Calculated properties

1. the reaction Ru(C6H6)(chd)* → Ru(cyclo[CH2CHCHCHCHCH])(C6H6)* + H* on Al-terminated RuAl(100) precovered with 1.9 CH3CH(CH2)CH3 per nm², 1.61 nm² cell, chd: 1,3-cyclohexadiene: optB88-vdW//rev-vdW-DF2 (remark: the same calculation in rev-vdW-DF2 missed its lab check on clean surfaces' barriers; it binds differently on the clean surface) difference in gas-referenced transition-state energy between the covered and clean surfaces (covered − clean) 0.12 eV
2. AuAl2 in Fm-3m, Cd migration by the vacancy mechanism, on Al's site, paired with a vacancy of Al: PBEsol on r2SCAN geometries (remark: the same calculation in r2SCAN missed its lab check) activation energy of diffusion at a fixed vacancy concentration 0.91 eV
3. gas-phase dissociative ionization e⁻ + Sn(NMe2)3 → Sn(NMe2)2 + NMe2⁺ (rearranged) + 2 e⁻: PBE0-D3(BJ)//ωB97X-D3(BJ) (remark: not checked against measurements) thermochemical reaction threshold ΔE(0 K) 6.70 eV
4. monoclinic ZrO2 in P21/c, C on O's site next to Si on Zr's site, charge +1, spin 1/2, on the O site with 4 Zr at a mean 2.21 Å, about C1 symmetry, nucleus: Zr with 7 O at 2.02 to 2.41 Å, 3.39 Å from the atom with the most spin: DD-PBE0 on HSE06 geometries (remark: this charge is never the stable one) quadrupolar coupling constant of ⁹¹Zr -38.6 MHz, integrated spin magnetization in the atom's Voronoi volume 0.007 electrons
5. α-cristobalite SiO2(101) with 4.9 single silanols per nm², band of the bend of OH bonded to Si (mixed with the Si-O stretch of OH bonded to Si; motion of the slab's own bonds; the lower in wavenumber of 2 such; one mode per cell) at the reacting site after the step O-HfBr3* + H2O → O-HfBr2(OH)* + HBr (earlier: HfBr4 binds at O-H and loses Br as HBr), 1.6 nm² cell: DFT (PBEsol) (remark: not checked against measurements; the product may have lower forms; rough, from few k-points) sum of the two in-plane components of the infrared intensity per cell 150 km/mol
6. polar orthorhombic (Pca21) ZrO2 with S on 3.12% of the anion sites, stress-free, Zr32O62S2 cell, uniform polarization reversal through the tetragonal structure: r2SCAN+rVV10 (remark: this method missed its lab check; the tetragonal structure is distorted; real films switch at far lower fields) intrinsic E_c from the steepest slope of the path (forward) 16.6 MV/cm, theoretical intrinsic coercivity from the steepest slope of the polarization-reversal path, backward 14.8 MV/cm
7. wet-etch step in which aqueous HF₂⁻ breaks the Si-H bond of the silicon model cluster SiH(SiH₃)F-H, associative attack at 1 molar etchant, with 3 more water molecules included explicitly: LC-ωPBE-D3(BJ)/SMD//B3LYP-D4 (remark: this method missed its lab check; the change with temperature is unreliable) log10(k_Eyring/s⁻¹) per bond at 80 °C with 1 mol/L etchant 3.1
8. gas-phase ion-pair formation e⁻ + Hf(SiH3)(NMe2)3 → Hf(SiH3)(NMe2)2⁺ + NMe2⁻ + e⁻: PBE0-D3(BJ)//ωB97X-D3(BJ) (remark: not checked against measurements) thermochemical reaction threshold ΔE(0 K) 9.53 eV